Computed values

Crystal	Space group	Case	Method	Remark	Result
Cr2AlInSe6	Cm	-	MS-B86bl	doubtful: it includes the strain energy of another functional's geometry	excess enthalpy over a mechanical mixture of Cmc21 CrAlSe$_3$ and Cmc21 CrInSe$_3$ 8.425 meV atom⁻¹
IGZO	R3m	H$_\text{Ga}$ defect, sublattice concentration 1/4	DFT (r2SCAN)	-	lattice parameter a 3.360 Å; unit cell dimension c 24.74 Å; ⟨d$_{NN}$⟩ (dopant site, 5-fold coordination) 2.132 Å; change in average atomic volume -1.115 %
(10$\bar{1}$0)-oriented cesium dibromoiodide surface	R$\bar{3}$m	film thickness 3.7 Å	hybrid DFT (HSE06)	doubtful: a label or description may not fit the structure that was computed	ionization potential 7.18 eV
Y$_2$SnN	R$\bar{3}$m	neutral V$_\text{Sn}$ defect, 28-atom supercell, elemental reference states	vdW-DF-cx	doubtful: it includes the strain energy of another functional's geometry	defect formation enthalpy ΔH$_f$ 2.53 eV
MgNiO3	R-3	(0001) surface, 9.0 Å film	hybrid DFT (HSE06)	-	EA 5.74 eV
Cs2TaBr6	P-3m1	-	DFT-PBEsol	-	mean density of states in a window of roughly ±0.2 eV centred on E$_F$ 1.007 states/eV per atom; G$_{VRH}$ 6.03 GPa; E$_{Hill}$ 15.53 GPa; elastic stiffness coefficient c$_{11}$ 29.34 GPa; elastic stiffness coefficient c$_{12}$ 9.79 GPa; elastic stiffness coefficient c$_{13}$ 4.37 GPa
La$_3$NOS$_2$	C2/m	-	HISS+SOC	-	conduction-band effective mass 0.90 mₑ
(010)-oriented Ir$_2$MnTe$_6$ surface	C2/m	film thickness 4.0 Å	DFT-PBEsol	-	mean density of states in a window of roughly ±0.2 eV centred on E$_F$ 0.571 states/eV per atom; spin polarization near the Fermi level -12.73 %; maximum site-projected spin moment 3.337 Bohr magnetons
Fe2Sb3	R-3c	(10-11) surface, 7.8 Å film	hybrid DFT (HSE06)	doubtful: it includes the strain energy of another functional's geometry	surface energy γ 0.38 J m-2
Nb$_5$Te$_4$	I4/m	Ta$_\text{Nb}$ defect (12-fold site), sublattice concentration 1/15	optB88-vdW	-	mean density of states in a window of roughly ±0.4 eV centred on E$_F$ 0.658 states/eV per atom
orthorhombic ruthenium diboride	-	Ca$_\text{Ru}$ defect, sublattice concentration 1/8	DFT (r2SCAN)	-	ΔE$_{sub}$ 4.58 eV
ScZr4In	Cmmm	(010) surface, 14.1 Å film	DFT (LDA)	-	vacuum work function 3.49 eV
HfSnS$_4$	C2/m	Cl$_\text{S}$ defect (next to 2 Hf and 1 Sn), sublattice concentration 1/24	rVV10	-	theoretical energy of the lowest unoccupied state relative to the highest occupied state 0.000 eV
(001)-oriented Au$_5$Ag$_2$In$_3$ surface	C2/c	film thickness 5.2 Å	r2SCAN+SOC	-	vacuum work function 4.33 eV
BaZn$_2$Sb$_2$	I4/mmm	-	hybrid DFT (HSE06)	-	mean density of states in a window of roughly ±0.4 eV centred on E$_F$ 0.090 states/eV per atom
HfPd$_3$	Pm$\bar{3}$m	Ti$_\text{Hf}$ defect, sublattice concentration 1/8	DFT (LDA)	doubtful: the average over energy may be far from the value at the Fermi level itself, and can even change the other way	mean density of states in a window of roughly ±0.4 eV centred on E$_F$ 0.398 states/eV per atom